Simulation summary

1. CpCo(CO)2-exposed amorphous SiO₂ (4.1 OH·nm⁻²) carrying O-Co(CO)₂* from reaction with O-H*, with CpH released, reaction Co(CO)2* + H2 → Co(CO)(H2)* + CO, 1.45 nm² cell, gas at 10 Pa: transition-state theory on rev-vdW-DF2//r2SCAN+rVV10 (remark: not checked against measurements; a lower path may exist; no saddle was found; one patch of a glass that a learned potential made; the precursor's own reaction is doubtful; the slab has a lower form) log10(r_net / s⁻¹) per site at 150 °C, competing reactions neglected -11.6, log10(r_net / s⁻¹) per site at 250 °C, competing reactions neglected -8.4, log10(r_net / s⁻¹) per site at 350 °C, competing reactions neglected -6.3, log10(r_net / s⁻¹) per site at 450 °C, competing reactions neglected -4.8